First-principles data

| crystal | space group | case | method | remark | result |
|---|---|---|---|---|---|
| C₁₄H₁₉NO₄S | P2₁ | - | r2SCAN+rVV10 | - | quadrupole coupling size (S) 46.9 MHz; highest NQR line (S) 24.7 MHz |
| IrRhLaP₂ | P4/nmm | - | r²SCAN | metallic, and in good metals electrons carry most of the heat | bulk over shear modulus 2.27; longitudinal sound speed 5.35 km/s; transverse sound speed 2.82 km/s; mean sound speed 3.15 km/s; Debye temperature 364 K; minimum lattice thermal conductivity 0.92 W/(m K) |
| CaSrO₂ | P4/mmm | - | r²SCAN | - | bulk over shear modulus 1.51; longitudinal sound speed 6.76 km/s; transverse sound speed 4.01 km/s; mean sound speed 4.44 km/s; Debye temperature 529 K; minimum lattice thermal conductivity 1.3 W/(m K) |
| W₂Nb₅Ta₅ | C2/m | - | r²SCAN | - | reflectance (450 nm) 51 %; reflectance (550 nm) 51 %; reflectance (633 nm) 52 %; reflectance (650 nm) 52 % |
| KBa2PaS5 | Immm | - | r2SCAN+rVV10 | - | electrons per atom (filled shells, K 3p) 6.0; band centre from the valence band top (filled shells, K 3p) -13.71 eV; electrons per atom (filled shells, Ba 5p) 6.0; band centre from the valence band top (filled shells, Ba 5p) -12.27 eV; electrons per atom (filled shells, Pa 6d) 2.9; electrons per atom (filled shells, Pa 5f) 1.7 |
| TlGeSbSe₃ | P2₁/m | 121Sb Mössbauer spectrum | r2SCAN+rVV10 | - | isomer shift against InSb (Sb) -7.85 mm/s; quadrupole coupling (Sb) 1.34 mm/s; field gradient Vzz (Sb) -3.06 ×10²¹ V/m²; field gradient's asymmetry (Sb) 0.77 |
| FeTi₃V₂P₆O₂₄ | R3 | - | r2SCAN+U | - | mean Bader basin volume (Fe) 9.2 Å³; mean Bader basin volume (Ti) 6.9 Å³; mean Bader basin volume (V) 11.6 Å³; mean Bader basin volume (P) 2.8 Å³; mean Bader basin volume (O) 15.2 Å³ |
| Y2WMoSi2C | Cm | - | r²SCAN | - | elastic constant (C11) 283 GPa; elastic constant (C12) 133 GPa; elastic constant (C13) 80.2 GPa; elastic constant (C22) 201 GPa; elastic constant (C23) 99.4 GPa; elastic constant (C33) 253 GPa |
| Rh₂YbSi₂ | I4/mmm | - | r²SCAN | - | colour CIELAB (L*) 78; colour CIELAB (a*) -3; colour CIELAB (b*) 10; colour CIELAB (C*) 10 |
| C₆H₁₀O₃ | P3₂ | - | r2SCAN+rVV10 | - | electron mass (in the ab plane) 6.0 m_e; electron mass (along c) 3.8 m_e |
| CrAgTe₄ | P2/m | - | HSE | - | computed band gap 0.00 eV |
| BaAgIn2Ge | I4mm | - | r²SCAN | - | mean Bader charge (Ba) 1.28 e; mean Bader charge (Ag) -0.58 e; mean Bader charge (In) 0.08 e; mean Bader charge (Ge) -0.85 e |